Formula	Space group	Method	Remark	Result
LaNi2Sn2	P21/m	DFT-r2SCAN	-	ω_p 4.13 eV; Fermi-surface rms average of v_F 4.66 ×10⁵ m/s; electrical resistivity times electron MFP 14.1 ×10⁻¹⁶ Ω m²; minimum plasma energy ħω_p 3.44 eV; maximum plasma frequency 4.43 eV; ρλ product along the best axis 12.1 ×10⁻¹⁶ Ω m²
C15H14N4O	P-1	r²SCAN+rVV10	-	effective electron mass at 2° to the a direction 5.8 m_e; electron mass 5° off the [01−1] direction 30 m_e
tetragonal ScMg2Co	#99	DFT-r2SCAN	-	wavelength of the reflectance dip 630 nm; R at the reflectance dip 50 %
tetragonal MnPt4	#87	DFT-r2SCAN	-	bulk modulus K 227 GPa
Ra2ReF8	C2/m	r²SCAN shifted to the HSE06 gap	-	n(0) 1.52; electronic dielectric constant 2.31; refractive index n (λ = 589 nm) 1.53; long-wavelength refractive-index anisotropy 0.028; birefringence (λ = 589 nm) 0.029; constringence 75
tetragonal ErMo(CN)8·4H2O	#129	r²SCAN+rVV10	4f levels left out	hull distance 380 meV atom⁻¹; mass density 2.18 g/cm3; non-4f contribution to the total magnetic moment 0.00 μB per formula unit
orthorhombic NaLi2I2Br	#36	r²SCAN+rVV10	-	enthalpy of formation -1.48 eV per atom
orthorhombic Cs2Mg3SiAs4	#21	r²SCAN+rVV10	-	average volume per atom 27.9 A^3/atom
monoclinic Y2AgIn2	#12	DFT-r2SCAN	-	per-atom electron population of the occupied Y(4d) states 1.9; E_F-referenced center of mass of the occupied Y 4d partial DOS -1.75 eV; per-atom electron population of the occupied Ag(4d) states 9.7; E_F-referenced center of mass of the occupied Ag 4d partial DOS -5.16 eV; per-atom electron population of the occupied In(5s) states 1.2; E_F-referenced center of mass of the occupied In 5s partial DOS -5.80 eV
monoclinic CsBiPdF6	#8	r²SCAN shifted to the HSE06 gap	-	n_c(589 nm) 1.59; index of refraction along b at a wavelength of 589 nm 1.65; refractive index for 589 nm light polarised parallel to the a-axis 1.66
rhombohedral RbBa3SbO6	#167	DFT-r2SCAN	-	conduction-band effective mass 0.44 m_e
orthorhombic Rb4Ag2SbAs	#38	r²SCAN+rVV10	-	conduction-band effective mass 0.43 m_e
triclinic C15H11NO3	#2	r²SCAN+rVV10	-	EFG V_zz (N) -7.53 ×10²¹ V/m²; (V_xx − V_yy)/V_zz at the N site 0.10; magnitude of C_Q(N) 3.72 MHz; max. NQR freq. (N) 2.89 MHz
orthorhombic Cu2AuAl	#59	DFT-r2SCAN	-	shear modulus 48.8 GPa; E 132 GPa; Poisson's ratio (μ) 0.36; mass density 10.7 g/cm3; incompressibility K 153 GPa; elastic anisotropy (universal index) 0.40
monoclinic Rb2Bi2PaS6	#12	r²SCAN+rVV10	-	valence-band separation E_v1 − E_v2 within the VBM spin channel 1.75 eV; absolute VBM↑–VBM↓ separation 1.81 eV
ZnVF6	P-1	r²SCAN+U	-	electron DOS mass m_de 11 m_e; N_c at 300 K 8.7e+20 cm⁻³; spacing of the two lowest conduction bands in the spin channel of the CBM 0.01 eV; energy offset to the CBM of the other spin channel 0.74 eV; hole mass 17 m_e; density of states effective mass of holes 15 m_e